At the r²SCAN+rVV10 level, a surface Ir atom (bonded to H and 9 Ir, and to B of the adsorbate; 1.1 Å below the adsorbate-free surface's top heavy atom) beside reacted B2H6 (split into B2H4 (on Ir and O) and 2 × H (on Ir)) on Ir(111) with a quarter monolayer of O adsorbed at fcc hollows in a (2×2) pattern (coverage 0.98 × 10¹⁴ cm⁻²) (remark: other products may be lower) shows a d(Ir–H) of 1.74 angstrom, a shortest Ir–Ir bond of 2.69 angstrom, a largest bond length d(Ir–Ir) of 2.83 angstrom and an Ir–B(ads) bond length of 2.17 angstrom.